First-principles data

Calculations on CH3CH2O on Rh(111) with 2.5 Me-amd nm⁻² preadsorbed (1.57 nm² cell, Me-amd: N,N'-dimethylacetamidinate) with rev-vdW-DF2 yield a closest O(ads)–Rh(surf) contact of 2.15 Å, a longest carbon-hydrogen bond length in the adsorbate of 1.11 Å, a C-C bond length of the adsorbed species of 1.52 Å and an internal C-O bond length of the adsorbate of 1.43 Å.